HSE06 ΔSCF on r²SCAN geometries gives amorphous indium gallium zinc oxide with an atomic ratio of In:Ga:Zn = 5:1:3 (quenched sample no. 3, free of defects) (remark: such values missed their lab check; a learned potential made the glass) a change in the mean binding-energy difference O 1s less In 3d (relative to crystalline In2O3) of -0.03 eV, a change in the mean binding-energy difference O 1s less Ga 2p (relative to crystalline β-Ga2O3) of -0.25 eV and a change in the mean binding-energy difference O 1s less Zn 2p (relative to crystalline ZnO) of -0.35 eV.
LAK ΔSCF on r²SCAN geometries gives amorphous indium gallium zinc oxide with an atomic ratio of In:Ga:Zn = 3:1:2 (quenched sample no. 6, free of defects) (remark: such values missed their lab check; a learned potential made the glass) a change in the mean binding-energy difference O 1s less In 3d (relative to crystalline In2O3) of -0.04 eV, a change in the mean binding-energy difference O 1s less Ga 2p (relative to crystalline β-Ga2O3) of -0.37 eV and a change in the mean binding-energy difference O 1s less Zn 2p (relative to crystalline ZnO) of -0.33 eV.
LAK ΔSCF on r²SCAN geometries gives amorphous In-Ga-Zn oxide (In:Ga:Zn = 4:2:3) (defect-free) (remark: such values missed their lab check; a learned potential made the glass) a change in the mean binding-energy difference O 1s less In 3d (relative to crystalline In2O3, highest of 6 quenched samples) of 0.16 eV, a scatter (1σ) of the change in the mean binding-energy difference O 1s less In 3d (over 6 quenched samples) of 0.07 eV, a change in the mean binding-energy difference O 1s less Zn 2p (relative to crystalline ZnO, mean over 6 quenched samples) of -0.29 eV, a change in the mean binding-energy difference O 1s less Zn 2p (relative to crystalline ZnO, lowest of 6 quenched samples) of -0.39 eV, a change in the mean binding-energy difference O 1s less Zn 2p (relative to crystalline ZnO, highest of 6 quenched samples) of -0.19 eV and a scatter (1σ) of the change in the mean binding-energy difference O 1s less Zn 2p (over 6 quenched samples) of 0.08 eV.
HSE06 ΔSCF on r²SCAN geometries predicts that amorphous indium gallium zinc oxide with an atomic ratio of In:Ga:Zn = 10:1:1 (quenched sample no. 2, free of defects) (remark: such values missed their lab check; a learned potential made the glass) has a change in the mean binding-energy difference O 1s less In 3d (relative to crystalline In2O3) of -0.17 eV, a change in the mean binding-energy difference O 1s less Ga 2p (relative to crystalline β-Ga2O3) of -0.54 eV and a change in the mean binding-energy difference O 1s less Zn 2p (relative to crystalline ZnO) of -0.58 eV.
r²SCAN ΔSCF gives amorphous indium gallium zinc oxide with an atomic ratio of In:Ga:Zn = 4:1:1 (quenched sample no. 1, free of defects) (remark: such values missed their lab check; a learned potential made the glass) a change in the mean binding-energy difference O 1s less In 3d (relative to crystalline In2O3) of 0.00 eV, a change in the mean binding-energy difference O 1s less Ga 2p (relative to crystalline β-Ga2O3) of -0.41 eV and a change in the mean binding-energy difference O 1s less Zn 2p (relative to crystalline ZnO) of -0.52 eV.
HSE06 ΔSCF on r²SCAN geometries predicts that amorphous indium gallium zinc oxide with an atomic ratio of In:Ga:Zn = 1:1:4 (quenched sample no. 1, free of defects) (remark: such values missed their lab check; a learned potential made the glass) has a change in the mean binding-energy difference O 1s less In 3d (relative to crystalline In2O3) of 0.09 eV, a change in the mean binding-energy difference O 1s less Ga 2p (relative to crystalline β-Ga2O3) of -0.17 eV and a change in the mean binding-energy difference O 1s less Zn 2p (relative to crystalline ZnO) of -0.35 eV.
LAK ΔSCF on r²SCAN geometries gives amorphous In-Ga-Zn oxide (In:Ga:Zn = 2:2:1) (defect-free, quenched sample 5) (remark: such values missed their lab check; a learned potential made the glass) a change in the mean binding-energy difference O 1s less In 3d (relative to crystalline In2O3) of -0.01 eV, a change in the mean binding-energy difference O 1s less Ga 2p (relative to crystalline β-Ga2O3) of -0.28 eV and a change in the mean binding-energy difference O 1s less Zn 2p (relative to crystalline ZnO) of -0.50 eV.
LAK ΔSCF on r²SCAN geometries gives a-InGaZnO₄ at a low density of 5.24 g/cm³ (quenched sample no. 4, free of defects) (remark: such values missed their lab check; a learned potential made the glass) a change in the mean binding-energy difference O 1s less In 3d (relative to crystalline In2O3) of 0.17 eV, a change in the mean binding-energy difference O 1s less Ga 2p (relative to crystalline β-Ga2O3) of -0.17 eV and a change in the mean binding-energy difference O 1s less Zn 2p (relative to crystalline ZnO) of -0.24 eV.
LAK ΔSCF on r²SCAN geometries predicts that amorphous InGaO_x (In/Ga = 1/5) (quenched sample no. 1, free of defects) (remark: such values missed their lab check; a learned potential made the glass) has a change in the mean binding-energy difference O 1s less In 3d (relative to crystalline In2O3) of 0.28 eV and a change in the mean binding-energy difference O 1s less Ga 2p (relative to crystalline β-Ga2O3) of -0.10 eV.
LAK ΔSCF on r²SCAN geometries predicts that amorphous indium gallium zinc oxide with an atomic ratio of In:Ga:Zn = 1:1:2 (quenched sample no. 4, free of defects) (remark: such values missed their lab check; a learned potential made the glass) has a change in the mean binding-energy difference O 1s less In 3d (relative to crystalline In2O3) of 0.11 eV, a change in the mean binding-energy difference O 1s less Ga 2p (relative to crystalline β-Ga2O3) of -0.08 eV and a change in the mean binding-energy difference O 1s less Zn 2p (relative to crystalline ZnO) of -0.32 eV.
HSE06 ΔSCF on r²SCAN geometries predicts that amorphous indium gallium zinc oxide with an atomic ratio of In:Ga:Zn = 3:1:1 (quenched sample no. 1, free of defects) (remark: such values missed their lab check; a learned potential made the glass) has a change in the mean binding-energy difference O 1s less In 3d (relative to crystalline In2O3) of -0.05 eV, a change in the mean binding-energy difference O 1s less Ga 2p (relative to crystalline β-Ga2O3) of -0.34 eV and a change in the mean binding-energy difference O 1s less Zn 2p (relative to crystalline ZnO) of -0.31 eV.
LAK ΔSCF on r²SCAN geometries predicts that amorphous In-Ga-Zn oxide (In:Ga:Zn = 5:1:6) (defect-free, quenched sample 1) (remark: such values missed their lab check; a learned potential made the glass) has a change in the mean binding-energy difference O 1s less In 3d (relative to crystalline In2O3) of -0.01 eV, a change in the mean binding-energy difference O 1s less Ga 2p (relative to crystalline β-Ga2O3) of -0.52 eV and a change in the mean binding-energy difference O 1s less Zn 2p (relative to crystalline ZnO) of -0.47 eV.